First-principles data

Mg3 P2 (P-3m1) | hybrid DFT (HSE06) | calculated VBM–CBM gap 1.9 eV; vs expt.: Mg3 P2 (Ia-3): band gap 1.6 eV (approximate value)